Formula  Symmetry  Method  Volume [Å³ per atom]
Ba2YbRuO6  Fm-3m  r2SCAN meta-GGA  14